[ωB97X-D3(BJ)] saddle point for the gas-phase SiCl(CH3)3 + O → SiCl(CH2)(CH3)2 + OH abstraction reaction, via the spin-triplet route: imag. freq. (abs. value) = 1564 1/cm, Hirshfeld group charge Q of the atoms originating from the first reactant = 0.13 e, summed atomic spin populations Σρ_spin of the reactant 1 fragment = 0.56
[harmonic transition-state theory on optB88-vdW//rev-vdW-DF2] reaction NiCp(NO)* → Ni(Cp)* + NO* on Al/Ni-terminated NiAl(110) precovered with 22.4 Ni per nm², simulation cell of 0.94 nm² in the surface plane (remark: the same calculation in rev-vdW-DF2 missed its lab check on clean surfaces' barriers; the surface itself rearranges; the layer rearranges into a higher form than its reference, and a lower one may exist; an adsorbed state may be short-lived; may be too fast, as any rise to the separated fragments isn't counted): 200 °C forward rate constant, log10(k/s⁻¹) = 7.3, 300 °C forward rate constant, log10(k/s⁻¹) = 8.2, 400 °C forward rate constant, log10(k/s⁻¹) = 8.7
[r2SCAN] amorphous In-Ga-Zn-O (In:Ga:Zn = 1:2:1), Ga atom (bonded to 4 O; 3.33 Å from the defect) at interstitial H (charge -1; as a hydroxyl; nearest metals Ga at 2.4 Å, Ga at 2.5 Å, In at 3.1 Å, Ga at 3.3 Å and Ga at 3.3 Å) (remark: not checked against measurements; a learned potential made the glass; metals trap two of the electrons, and in HSE06 such forms are almost never as stable as charge +1; includes a lasting rearrangement of the glass; without the cell's charged background, about 0.2 eV higher per unit of positive charge; with the core hole its sign may differ): Ga 1s binding energy shift without final-state effects, relative to the Ga average in the defect-free film = 0.29 eV, initial-state contribution to the Ga 1s binding energy shift, referenced to the same atom with no defect present = 0.14 eV
[HSE06] diamond-cubic germanium (space group Fd-3m), (C_Ge + S_Ge) complex, total magnetization (μB): 1 for q = +1, 0 for q = 0 (remark: such barriers missed their lab check, and real ones can be far lower): classical electron capture barrier at charge +1 from the configuration coordinate diagram = 0.51 eV, Marcus barrier height for electron trapping at the defect with charge +1 = 0.45 eV, hole capture barrier Eb (classical, CCD, initial charge state q = 0) = 0.07 eV, Marcus-theory energy barrier to hole capture, initial charge 0 = 0.05 eV
[G0W0@ωB97X-D3(BJ)//ωB97X-D3(BJ)] gaseous CoCl2(OH), name: dichloro(hydroxo)cobalt (remark: not checked against measurements): binding energy of occupied level 19, counted from the highest, with levels of like energy grouped = 16.8 eV, binding energy of occupied level 20, counted from the highest, with levels of like energy grouped = 17.6 eV, binding energy of occupied level 21, counted from the highest, with levels of like energy grouped = 18.5 eV, binding energy of occupied level 22, counted from the highest, with levels of like energy grouped = 25.0 eV, binding energy of occupied level 23, counted from the highest, with levels of like energy grouped = 25.4 eV, binding energy of occupied level 24, counted from the highest, with levels of like energy grouped = 30.8 eV
[optB88-vdW on rev-vdW-DF2 geometries] clean Ir(111), ordered monolayer of the phosphonic acid C2H7O3P (R-PO(OH)2 → RPO3H* + ½ H2, R = ethyl) (remark: this kind of calculation missed its lab check): coverage Γ of lowest E per molecule (tested at 3.93, 4.49 and 5.24) = 3.93 molecules/nm²
[PBEsol] polar Pca2₁ Hf0.5Zr0.5O2 containing Ba on 3.12% of cation sites together with compensating O-site vacancies on 1.56% of O sites, (111) thin film, -1% epitaxial strain, one Zr16Hf15BaO63 SQS supercell, lowest unconstrained path found for ferroelectric switching of 32 f.u. (remark: not checked against measurements): energy barrier to polarisation reversal, ΔEb = 34.8 meV per formula unit
[r2SCAN] zinc-blende gallium arsenide (space group F-43m), (Cu_Ga + N_As) complex, charge -2, C3v symmetry, local vibrational mode: the 2nd highest of 2: isotopic shift in harmonic frequency on replacing the defect's ¹⁴N with ¹⁵N = -12.3 1/cm
[r²SCAN+rVV10] N substituting for O at the head-to-tail 90° (101) domain wall in tetragonal PbTiO3, charge: -1, defect position (nonpolar parent cell): (0, 0.5, 0.5), domain-wall area per defect: 89 Å²: minimum N bond length at the lowest-energy domain-wall site = 1.82 Å, Bader atomic charge of N in the minimum-energy configuration at the domain wall = -1.46 e, shortest nitrogen bond in the energetically preferred domain = 1.92 Å, Bader partial charge of the nitrogen atom in its preferred domain = -1.50 e
[LDA + Landauer transport] Co substituting for Al at the Σ5 (210)[001] symmetric tilt grain boundary in CsCl-type RuAl, 0.84 solute atoms per nm² (remark: the same calculation in r2SCAN missed its lab check on pure metals' clean boundaries; what a magnetic solute adds depends strongly on the functional; the functionals differ on the solute's moment; may not be converged): specific resistance, ↑ spin channel only = 3.54 fΩ m², RA of the spin-down channel alone = 3.42 fΩ m²
[r²SCAN+rVV10] Hf2Si2O5N2 in the amorphous state, reaction Si-O + HBr → Si-Br + H-O of one molecule with one Si-O bond, attack on Si bonded to 2 O and 2 N, cleaving one typical 1.67 Å bond to O that bridges 2 Si at 129° (remark: not checked against measurements; a learned potential made the glass; other bonds change too; the search is unsure in glasses with a metal): encounter complex energy relative to the infinitely separated molecule and glass = 1.93 eV
[r2SCAN] Pt2Al3 (space group P-3m1), free-standing 0.65 nm diameter [10-10] nanowire, 15 atoms per repeat, as Al9Pt6, 300 K, current along the wire (remark: not checked against measurements; partly reconstructed from the ideal cut; very sensitive to the Fermi level): ballistic conductance at -0.2 eV relative to the Fermi level = 2.89 G₀, ballistic conductance at -0.1 eV relative to the Fermi level = 3.31 G₀, ballistic conductance at +0.1 eV relative to the Fermi level = 1.56 G₀, ballistic conductance at +0.2 eV relative to the Fermi level = 0.578 G₀